Computed values

Calculations on K$_{2}$PdCl$_{3}$Br (space group Amm2) with DFT (PBEsol) yield a volume of 30 Å³ per atom.

With PET-OMAD-S (machine-learned potential), we obtain for yttrium copper lithium carbide (Y$_{2}$CuLiC) (space group P4/mmm) a volume of 18 Å³ per atom.